a single W adatom on two layers of pseudomorphic Ru on Pt(111) / transition-state theory on PBEsol (remark: not checked against measurements; the added element's arrangement is assumed; the prefactor is assumed, and may be tenfold off) / rate constant k_hop(25 °C) per path, easiest direction 91 s⁻¹ / rate constant k_hop(100 °C) per path, easiest direction 17000 s⁻¹ / rate constant k_hop(250 °C) per path, easiest direction 7.3e+06 s⁻¹ / rate constant k_hop(400 °C) per path, easiest direction 2.2e+08 s⁻¹
a single W adatom on Ta(110) with Pt in a quarter of its top layer / transition-state theory on RPBE with r2SCAN+rVV10's prefactor (remark: not checked against measurements; the added element's arrangement is assumed) / rate constant k_hop(25 °C) per path, easiest direction 3.5e-14 s⁻¹ / rate constant k_hop(100 °C) per path, easiest direction 6.1e-09 s⁻¹ / rate constant k_hop(250 °C) per path, easiest direction 0.0057 s⁻¹ / rate constant k_hop(400 °C) per path, easiest direction 12 s⁻¹
individual V atom on the (0001) surface of Ru / transition-state theory on RPBE with r2SCAN+rVV10's prefactor (remark: the same calculation in r2SCAN+rVV10 missed its lab check on barriers) / rate constant k_hop(25 °C) per path, easiest direction 190000 s⁻¹ / rate constant k_hop(100 °C) per path, easiest direction 6e+06 s⁻¹ / rate constant k_hop(250 °C) per path, easiest direction 3e+08 s⁻¹ / rate constant k_hop(400 °C) per path, easiest direction 2.7e+09 s⁻¹
lone Co adatom on the Bi-alloyed Cu(111) surface, with Bi in 25% of top-layer sites / transition-state theory on PBEsol with r2SCAN+rVV10's prefactor (remark: not checked against measurements; the added element's arrangement is assumed) / rate constant k_hop(25 °C) per path, easiest direction 5100 s⁻¹ / rate constant k_hop(100 °C) per path, easiest direction 290000 s⁻¹ / rate constant k_hop(250 °C) per path, easiest direction 2.8e+07 s⁻¹ / rate constant k_hop(400 °C) per path, easiest direction 3.6e+08 s⁻¹
Ga/InP(110) (single adatom, bare surface) / transition-state theory on HSE06//r2SCAN+rVV10 with r2SCAN+rVV10's prefactor (remark: the same calculation in r2SCAN+rVV10 missed its lab check on barriers; only a scale, as the barrier is under 3 kT) / rate constant k_hop(250 °C) per path, easiest direction 1.3e+11 s⁻¹ / rate constant k_hop(400 °C) per path, easiest direction 2.3e+11 s⁻¹